Simulation summary

At the PBEsol level, RbSn2PCl6 [P4/mmm] (+2.4% biaxial strain in the (100) plane) shows a c-axis length of 11.05 Å, a density ρ of 2.991 g/cm^3, an average nearest-neighbor distance of 2.899 Å, a minimum first-shell distance around P of 3.774 Å, a largest P–ligand distance in the first coordination shell of 4.097 Å and an ε⊥ (normal to the (100) plane) of -0.672 %.